compound	case	functional	remark	result
gaseous Sn(vinyl)2	name: divinyltin	binary-encounter-Bethe (BEB) theory on Hartree-Fock orbitals with an ωB97M-V threshold	this method missed its lab check	peak value of the total electron ionisation cross-section Q_ion 14.4 Å²
Ge dangling bond with two Ge and one Si back-bond near the SiO2/Si0.25Ge0.75(001) interface, the Si0.25Ge0.75 relaxed	0.5 Å into the Si0.25Ge0.75 from interface 2, total charge 0, reaction: Ge• + H2 → Ge-H + H	LC-ωPBE	one path at one site in one model; the same calculation in HSE06 missed its lab check	ΔE of reaction, isolated reactants to isolated products 1.19 eV